{"compound": "Sr2OCl2", "space_group": "Cmmm", "method": "r²SCAN", "unit-cell edge length a [angstrom]": 5.064, "b lattice parameter [angstrom]": 13.68, "lattice constant c [angstrom]": 3.473, "mass per unit volume [g/cm3]": 3.618, "nearest-neighbor distance averaged over all atoms [angstrom]": 2.706}
{"compound": "ordered LiCd0.5Zn0.5P", "space_group": "R3m", "method": "GGA-PBE", "unit-cell edge length a [angstrom]": 4.202, "lattice constant c [angstrom]": 20.64, "mass per unit volume [g/cm3]": 4.002, "nearest-neighbor distance averaged over all atoms [angstrom]": 2.519, "smallest first-neighbour distance of lithium [angstrom]": 2.491, "longest Li–X distance (X = first-shell neighbor) [angstrom]": 2.994}
{"compound": "YVO3 (yttrium vanadium oxide)", "space_group": "Imma", "system": "-1% uniaxial strain along [010]", "method": "GGA-PBEsol", "unit-cell edge length a [angstrom]": 5.373, "b lattice parameter [angstrom]": 7.606, "lattice constant c [angstrom]": 5.377, "mass per unit volume [g/cm3]": 5.678, "nearest-neighbor distance averaged over all atoms [angstrom]": 2.017, "smallest first-neighbour distance of oxygen [angstrom]": 1.962}
{"compound": "ordered ZnGa0.5Al1.5", "space_group": "Pmmm", "system": "at 3 GPa", "method": "GGA-PBE", "unit-cell edge length a [angstrom]": 3.390, "b lattice parameter [angstrom]": 3.979, "lattice constant c [angstrom]": 7.985, "mass per unit volume [g/cm3]": 4.339, "nearest-neighbor distance averaged over all atoms [angstrom]": 2.615, "average of the 8 shortest interatomic distances from the Zn site [angstrom]": 2.616}